First-principles data

When the production of CH2⁻ plus HCO by dissociative attachment of a free electron to vapor-phase CH2CHO (parent molecule: vinoxy radical) is calculated with B2GP-PLYP-D3(BJ)//ωB97X-D3(BJ) (remark: not checked against measurements), the reaction threshold energy from thermochemistry at 0 K is 3.57 eV.

When the gas-phase dissociative ionization e⁻ + SiCl3(dmp) → SiCl3⁺ + dmp + 2 e⁻ (dmp: 3-dimethylaminopropyl) is calculated with ωB97M-V//ωB97X-D3(BJ) (remark: not checked against measurements), the reaction threshold energy from thermochemistry at 0 K is 11.79 eV.

We ran B2GP-PLYP-D3(BJ)//ωB97X-D3(BJ) on the electron-induced heterolytic cleavage TiCl3(NCO) → TiCl2(NCO)⁺ + Cl⁻ in the gas phase (remark: not checked against measurements) and found that its reaction threshold energy from thermochemistry at 0 K is 9.04 eV.

When the gas-phase dissociative electron attachment e⁻ + SiPhCl2 → SiPhCl + Cl⁻ is calculated with r²SCAN-D4//ωB97X-D3(BJ) (remark: not checked against measurements), the reaction threshold energy from thermochemistry at 0 K is -0.02 eV.

When the gas-phase dissociative ionization e⁻ + WOCl4(NHMe2) → WOCl4⁺ + HNMe2 + 2 e⁻ is calculated with PBE0-D3(BJ)//ωB97X-D3(BJ) (remark: not checked against measurements), the reaction threshold energy from thermochemistry at 0 K is 11.26 eV.

We ran r²SCAN-D4//ωB97X-D3(BJ) on dissociative ionization of gas-phase InBrI by electron impact to give InI⁺ + Br + 2e⁻ (remark: not checked against measurements) and found that its reaction threshold energy from thermochemistry at 0 K is 10.48 eV.

We ran B2GP-PLYP-D3(BJ)//ωB97X-D3(BJ) on the gas-phase dissociative electron attachment e⁻ + ZrCpH → ZrCp + H⁻ (remark: not checked against measurements; a ground state's spin is unsure) and found that its reaction threshold energy from thermochemistry at 0 K is 2.74 eV.

We ran PBE0-D3(BJ)//ωB97X-D3(BJ) on the electron-induced heterolytic cleavage WOI → WO⁺ + I⁻ in the gas phase (remark: not checked against measurements) and found that its reaction threshold energy from thermochemistry at 0 K is 8.13 eV.

We ran ωB97M-V//ωB97X-D3(BJ) on the gas-phase dissociative electron attachment e⁻ + RuMeF3 → RuMeF2⁻ + F (remark: not checked against measurements; a ground state's spin is unsure) and found that its reaction threshold energy from thermochemistry at 0 K is 1.30 eV.

We ran B2GP-PLYP-D3(BJ)//ωB97X-D3(BJ) on dissociative ionization of gas-phase CFCl2 by electron impact to give CCl2⁺ + F + 2e⁻ (remark: not checked against measurements) and found that its reaction threshold energy from thermochemistry at 0 K is 13.21 eV.

When the gas-phase dissociative ionization e⁻ + Hf(NMe2)3(OEt) → Hf(NMe2)2(OEt)⁺ + NMe2 + 2 e⁻ is calculated with r²SCAN-D4//ωB97X-D3(BJ) (remark: not checked against measurements), the reaction threshold energy from thermochemistry at 0 K is 9.25 eV.

When the gas-phase dissociative ionization e⁻ + GeCl3(NC4H8) → GeCl2(NC4H8)⁺ + Cl + 2 e⁻ (ligand: pyrrolidino) is calculated with PBE0-D3(BJ)//ωB97X-D3(BJ) (remark: not checked against measurements), the reaction threshold energy from thermochemistry at 0 K is 10.95 eV.

We ran r²SCAN-D4//ωB97X-D3(BJ) on the gas-phase dissociative ionization e⁻ + CHBr3 → CBr3⁺ + H + 2 e⁻ and found that its reaction threshold energy from thermochemistry at 0 K is 11.51 eV.

When gas-phase negative ion formation via e⁻ + MoHF5 → MoF5⁻ + H is calculated with CCSD(T)//ωB97X-D3(BJ) (remark: not checked against measurements; some of this molecule's thresholds have a large triples correction), the reaction threshold energy from thermochemistry at 0 K is -2.19 eV.

We ran r²SCAN-D4//ωB97X-D3(BJ) on dissociative ionization of gaseous SnF2(NH2)2 by electron impact to give SnF2(NH2) + NH2⁺ + 2 e⁻ (remark: not checked against measurements) and found that its reaction threshold energy from thermochemistry at 0 K is 13.85 eV.

We ran r²SCAN-D4//ωB97X-D3(BJ) on the gas-phase dissociative electron attachment e⁻ + Hf(CH2Ph)Cl3 → Hf(CH2Ph)Cl2 + Cl⁻ (remark: not checked against measurements) and found that its reaction threshold energy from thermochemistry at 0 K is 1.46 eV.

We ran CCSD(T)//ωB97X-D3(BJ) on the gas-phase dissociative ionization e⁻ + Bi(OMe)3 → Bi(OMe)2 + OCH3⁺ (rearranged) + 2 e⁻ (remark: not checked against measurements) and found that its reaction threshold energy from thermochemistry at 0 K is 10.00 eV.

We ran B2GP-PLYP-D3(BJ)//ωB97X-D3(BJ) on the gas-phase dissociative electron attachment e⁻ + B(tBu)Cl2 → B(tBu)Cl⁻ + Cl (remark: not checked against measurements) and found that its reaction threshold energy from thermochemistry at 0 K is 4.56 eV.

We ran PBE0-D3(BJ)//ωB97X-D3(BJ) on the gas-phase dissociative electron attachment e⁻ + PhNHMe → Ph⁻ + NHMe (parent molecule: N-methylaniline) (remark: not checked against measurements) and found that its reaction threshold energy from thermochemistry at 0 K is 3.29 eV.

When the gas-phase dissociative electron attachment e⁻ + Y(vinyl)Cl2 → Y(vinyl)Cl⁻ (rearranged) + Cl is calculated with PBE0-D3(BJ)//ωB97X-D3(BJ) (remark: not checked against measurements), the reaction threshold energy from thermochemistry at 0 K is 4.42 eV.

We ran CCSD(T)//ωB97X-D3(BJ) on the gas-phase dissociative electron attachment e⁻ + ZnH(tBu) → Zn(tBu)⁻ + H (remark: not checked against measurements) and found that its reaction threshold energy from thermochemistry at 0 K is 2.30 eV.

We ran ωB97M-V//ωB97X-D3(BJ) on the dissociative attachment process e + CF3CF2CH3 → H⁻ + CF3CF2CH2 in the gas phase (parent molecule: 1,1,1,2,2-pentafluoropropane) (remark: not checked against measurements) and found that its reaction threshold energy from thermochemistry at 0 K is 3.71 eV.

We ran B2GP-PLYP-D3(BJ)//ωB97X-D3(BJ) on the gas-phase dissociative electron attachment e⁻ + guan → CH3CHNC(N(CH3)2)NCH(CH3)2 + CH3⁻ (parent molecule: the neutral radical of the N,N'-diisopropyl-2-dimethylamidoguanidinato ligand) (remark: not checked against measurements) and found that its reaction threshold energy from thermochemistry at 0 K is 0.76 eV.

When the gas-phase dissociative ionization e⁻ + C5Me5H → C5Me5 + H⁺ + 2 e⁻ (parent molecule: pentamethylcyclopentadiene) is calculated with r²SCAN-D4//ωB97X-D3(BJ), the reaction threshold energy from thermochemistry at 0 K is 16.66 eV.

When the gas-phase dissociative ionization e⁻ + Et2O → CH3CH2OCH2⁺ + CH3 + 2 e⁻ (parent molecule: diethyl ether) is calculated with r²SCAN-D4//ωB97X-D3(BJ), the reaction threshold energy from thermochemistry at 0 K is 10.28 eV.

We ran PBE0-D3(BJ)//ωB97X-D3(BJ) on the gas-phase ion-pair formation e⁻ + Se(tBu)Cl → Se(tBu)⁺ + Cl⁻ + e⁻ (remark: not checked against measurements) and found that its reaction threshold energy from thermochemistry at 0 K is 7.57 eV.

When the gas-phase ion-pair formation e⁻ + CuCp2 → CuCp⁺ + Cp⁻ + e⁻ is calculated with ωB97M-V//ωB97X-D3(BJ) (remark: not checked against measurements), the reaction threshold energy from thermochemistry at 0 K is 7.61 eV.

We ran CCSD(T)//ωB97X-D3(BJ) on the gas-phase EI fragmentation pathway YH2 + e⁻ → YH + H⁺ + 2e⁻ (remark: not checked against measurements) and found that its reaction threshold energy from thermochemistry at 0 K is 16.07 eV.

When the gas-phase DEA pathway of GaCl2(NC4H8) with GaCl2⁻ as the ionic fragment and NC4H8 as the neutral fragment (ligand: pyrrolidino) is calculated with ωB97M-V//ωB97X-D3(BJ) (remark: not checked against measurements), the reaction threshold energy from thermochemistry at 0 K is -0.04 eV.

When dissociative ionization of gas-phase GeH3F by electron impact to give GeH2F⁺ + H + 2e⁻ is calculated with CCSD(T)//ωB97X-D3(BJ) (remark: not checked against measurements), the reaction threshold energy from thermochemistry at 0 K is 11.86 eV.

When the gas-phase ion-pair formation e⁻ + Bi(OtBu) → Bi⁻ + OtBu⁺ (rearranged) + e⁻ is calculated with ωB97M-V//ωB97X-D3(BJ) (remark: not checked against measurements), the reaction threshold energy from thermochemistry at 0 K is 7.00 eV.

When the gas-phase ion-pair formation e⁻ + SnMe3(OSiH3) → SnMe3⁺ + SiH3O⁻ + e⁻ is calculated with r²SCAN-D4//ωB97X-D3(BJ) (remark: not checked against measurements), the reaction threshold energy from thermochemistry at 0 K is 7.48 eV.